| crystal | case | functional | remark | tungsten–hydrogen bond length [Å] | d_min(W–W) [Å] | upper end of the W–W bond-length range [Å] |
|---|---|---|---|---|---|---|
| clean W(110) surface | surface W atom (bonded to H and 10 W; level with the adsorbate-free surface's top heavy atom) beside intact adsorbed (benzene)(1,3-cyclohexadiene)ruthenium, adsorption density 0.88 nm⁻² | r²SCAN+rVV10 | partly dissociated, with a bond stretched by over 18% | 2.22 | 2.66 | 3.23 |